Calculated properties

an α-In2Se3-type monolayer of In2Se3, at +4% biaxial strain, uniform polarization reversal at fixed lattice, at the transition state | r2SCAN+rVV10 (remark: not checked against measurements) | shortest In-Se distance (In with 6 neighbors) 2.61 Å | longest In-Se distance (In with 6 neighbors) 3.64 Å